Calculated properties

[r²SCAN] Ag2PdIrBa6 (R3): states at the Fermi level per eV per atom of its element (Ba 5d) = 0.74, states at the Fermi level per eV per atom of its element (Ir 5d) = 0.17, states at the Fermi level per eV per atom of its element (Pd 4d) = 0.060, states at the Fermi level per eV per atom of its element (Ag 4d) = 0.018
[r²SCAN] CuNi3U2Si4 (P-4m2): states at the Fermi level per eV per atom of its element (U 6d) = 0.48, states at the Fermi level per eV per atom of its element (U 5f) = 1.33, states at the Fermi level per eV per atom of its element (Ni 3d) = 0.38, states at the Fermi level per eV per atom of its element (Cu 3d) = 0.12, states at the Fermi level per eV per atom of its element (Si 3p) = 0.19
[r²SCAN] L12 Co3W: states at the Fermi level per eV per atom of its element (W 5d) = 0.22, states at the Fermi level per eV per atom of its element (Co 3d) = 0.33
[r²SCAN] Al11CoMg17 (Cm): states at the Fermi level per eV per atom of its element (Co 3d) = 1.09, states at the Fermi level per eV per atom of its element (Al 3p) = 0.30
[r²SCAN] NiTi2P5 (Pnma): states at the Fermi level per eV per atom of its element (Ti 3d) = 0.45, states at the Fermi level per eV per atom of its element (Ni 3d) = 0.28, states at the Fermi level per eV per atom of its element (P 3p) = 0.11
[r²SCAN] AgAuZn (P-6m2): states at the Fermi level per eV per atom of its element (Ag 4d) = 0.043, states at the Fermi level per eV per atom of its element (Au 5d) = 0.063, states at the Fermi level per eV per atom of its element (Zn 3d) = 0.005
[r²SCAN] Co2YLa3 (C2/m): states at the Fermi level per eV per atom of its element (La 5d) = 0.96, states at the Fermi level per eV per atom of its element (La 4f) = 0.089, states at the Fermi level per eV per atom of its element (Y 4d) = 0.88, states at the Fermi level per eV per atom of its element (Co 3d) = 0.30
[r²SCAN] Sn4Zr3Y2 (P21/c): states at the Fermi level per eV per atom of its element (Y 4d) = 0.78, states at the Fermi level per eV per atom of its element (Zr 4d) = 1.19, states at the Fermi level per eV per atom of its element (Sn 5s) = 0.007, states at the Fermi level per eV per atom of its element (Sn 5p) = 0.099
[r²SCAN] Sn2NiSr2 (C2/m): states at the Fermi level per eV per atom of its element (Sr 4d) = 0.45, states at the Fermi level per eV per atom of its element (Ni 3d) = 0.77, states at the Fermi level per eV per atom of its element (Sn 5s) = 0.032, states at the Fermi level per eV per atom of its element (Sn 5p) = 0.59
[r2SCAN+rVV10] La6GeAs2Te3 (C2/m): states at the Fermi level per eV per atom of its element (La 5d) = 0.59, states at the Fermi level per eV per atom of its element (La 4f) = 0.079, states at the Fermi level per eV per atom of its element (Ge 4s) = 0.002, states at the Fermi level per eV per atom of its element (Ge 4p) = 0.12, states at the Fermi level per eV per atom of its element (As 4s) = 0.002, states at the Fermi level per eV per atom of its element (As 4p) = 0.058
[r²SCAN] Os2TmSi2 (I4/mmm): states at the Fermi level per eV per atom of its element (Tm 5d) = 0.58, states at the Fermi level per eV per atom of its element (Os 5d) = 0.71, states at the Fermi level per eV per atom of its element (Si 3p) = 0.15
[r²SCAN] SnMgCe (Pnma): states at the Fermi level per eV per atom of its element (Ce 5d) = 0.56, states at the Fermi level per eV per atom of its element (Ce 4f) = 0.29, states at the Fermi level per eV per atom of its element (Sn 5s) = 0.008, states at the Fermi level per eV per atom of its element (Sn 5p) = 0.093
[r²SCAN] Al2Fe3V (Cmmm): states at the Fermi level per eV per atom of its element (V 3d) = 0.31, states at the Fermi level per eV per atom of its element (Fe 3d) = 0.97, states at the Fermi level per eV per atom of its element (Al 3p) = 0.11
[r²SCAN] AlZnAu2 (P4mm): states at the Fermi level per eV per atom of its element (Au 5d) = 0.049, states at the Fermi level per eV per atom of its element (Zn 3d) = 0.008, states at the Fermi level per eV per atom of its element (Al 3p) = 0.33
[r²SCAN] Pt6NiZr (C2/m): states at the Fermi level per eV per atom of its element (Zr 4d) = 0.30, states at the Fermi level per eV per atom of its element (Ni 3d) = 0.59, states at the Fermi level per eV per atom of its element (Pt 5d) = 0.85
[r²SCAN] LaPt2Al9 (I41/amd): states at the Fermi level per eV per atom of its element (La 5d) = 0.46, states at the Fermi level per eV per atom of its element (La 4f) = 0.15, states at the Fermi level per eV per atom of its element (Pt 5d) = 0.12, states at the Fermi level per eV per atom of its element (Al 3p) = 0.17
[r²SCAN] AlCr2C MAX phase (P63/mmc): states at the Fermi level per eV per atom of its element (Cr 3d) = 0.78, states at the Fermi level per eV per atom of its element (Al 3p) = 0.060, states at the Fermi level per eV per atom of its element (C 2p) = 0.081
[r2SCAN+rVV10] AgTe2 (Pnnm): states at the Fermi level per eV per atom of its element (Ag 4d) = 0.17, states at the Fermi level per eV per atom of its element (Te 5s) = 0.009, states at the Fermi level per eV per atom of its element (Te 5p) = 0.58
[r²SCAN] GaAuCu (I4mm): states at the Fermi level per eV per atom of its element (Cu 3d) = 0.095, states at the Fermi level per eV per atom of its element (Au 5d) = 0.065, states at the Fermi level per eV per atom of its element (Ga 4s) = 0.12, states at the Fermi level per eV per atom of its element (Ga 4p) = 0.30
[r²SCAN] In4La2CaSr (R-3m): states at the Fermi level per eV per atom of its element (Sr 4d) = 0.50, states at the Fermi level per eV per atom of its element (Ca 3d) = 0.37, states at the Fermi level per eV per atom of its element (La 5d) = 0.72, states at the Fermi level per eV per atom of its element (La 4f) = 0.14, states at the Fermi level per eV per atom of its element (In 5s) = 0.044, states at the Fermi level per eV per atom of its element (In 5p) = 0.47
[r²SCAN] Pt5Pd2P2 (P-1): states at the Fermi level per eV per atom of its element (Pd 4d) = 0.39, states at the Fermi level per eV per atom of its element (Pt 5d) = 0.40, states at the Fermi level per eV per atom of its element (P 3p) = 0.30
[r²SCAN] Sn2Pd2Ba (P21/m): states at the Fermi level per eV per atom of its element (Ba 5d) = 0.48, states at the Fermi level per eV per atom of its element (Pd 4d) = 0.24, states at the Fermi level per eV per atom of its element (Sn 5s) = 0.054, states at the Fermi level per eV per atom of its element (Sn 5p) = 0.62
[r²SCAN] Sc4RhPd3 (P4/mmm): states at the Fermi level per eV per atom of its element (Sc 3d) = 0.57, states at the Fermi level per eV per atom of its element (Rh 4d) = 0.49, states at the Fermi level per eV per atom of its element (Pd 4d) = 0.19
[r²SCAN] Al2IrCr2B2 (Cmmm): states at the Fermi level per eV per atom of its element (Cr 3d) = 0.73, states at the Fermi level per eV per atom of its element (Ir 5d) = 0.11, states at the Fermi level per eV per atom of its element (Al 3p) = 0.057, states at the Fermi level per eV per atom of its element (B 2p) = 0.041
[r²SCAN] In7Pt3 (Im-3m): states at the Fermi level per eV per atom of its element (Pt 5d) = 0.090, states at the Fermi level per eV per atom of its element (In 5s) = 0.049, states at the Fermi level per eV per atom of its element (In 5p) = 0.17
[r²SCAN] BiGaSc4N (Cmcm): states at the Fermi level per eV per atom of its element (Sc 3d) = 0.85, states at the Fermi level per eV per atom of its element (Ga 4s) = 0.013, states at the Fermi level per eV per atom of its element (Ga 4p) = 0.17, states at the Fermi level per eV per atom of its element (Bi 6s) = 0.008, states at the Fermi level per eV per atom of its element (Bi 6p) = 0.051, states at the Fermi level per eV per atom of its element (N 2p) = 0.035
[r²SCAN] Ga3Au4Sr2Sb (P-4m2): states at the Fermi level per eV per atom of its element (Sr 4d) = 0.45, states at the Fermi level per eV per atom of its element (Au 5d) = 0.11, states at the Fermi level per eV per atom of its element (Ga 4s) = 0.098, states at the Fermi level per eV per atom of its element (Ga 4p) = 0.56, states at the Fermi level per eV per atom of its element (Sb 5s) = 0.092, states at the Fermi level per eV per atom of its element (Sb 5p) = 0.39
[r²SCAN] Cu3MgY3 (Cmcm): states at the Fermi level per eV per atom of its element (Y 4d) = 1.25, states at the Fermi level per eV per atom of its element (Cu 3d) = 0.096
[r2SCAN+rVV10] Bi2PdCa (P4/nmm): states at the Fermi level per eV per atom of its element (Ca 3d) = 0.29, states at the Fermi level per eV per atom of its element (Pd 4d) = 0.29, states at the Fermi level per eV per atom of its element (Bi 6s) = 0.021, states at the Fermi level per eV per atom of its element (Bi 6p) = 0.50
[r²SCAN] Au2Pd2Mg (C2/m): states at the Fermi level per eV per atom of its element (Pd 4d) = 0.27, states at the Fermi level per eV per atom of its element (Au 5d) = 0.080
[r²SCAN] Ir3RhFeB3 (Pmmm): states at the Fermi level per eV per atom of its element (Fe 3d) = 0.63, states at the Fermi level per eV per atom of its element (Rh 4d) = 0.39, states at the Fermi level per eV per atom of its element (Ir 5d) = 0.37, states at the Fermi level per eV per atom of its element (B 2p) = 0.10
[r²SCAN] Al3V3Ti2 (Pmmm): states at the Fermi level per eV per atom of its element (Ti 3d) = 0.61, states at the Fermi level per eV per atom of its element (V 3d) = 0.58, states at the Fermi level per eV per atom of its element (Al 3p) = 0.12